With r²SCAN+rVV10, we obtain for the lithium beryllium boride LiBeB2 (space group Cmcm) a V/N of 8.1 Å³/atom. With r²SCAN+rVV10, we obtain for the thorium beryllium silicide ThBe2Si2 (space group I4/mmm) a magnetic moment per atom of 0.00 Bohr magnetons per atom. With r2SCAN meta-GGA, we obtain for Zr3C2 (space group Fddd) a formation energy per atom of -0.89 eV/atom. Calculations on Th2As3S (space group P4mm) with r2SCAN meta-GGA yield a V/N of 23.4 Å³/atom.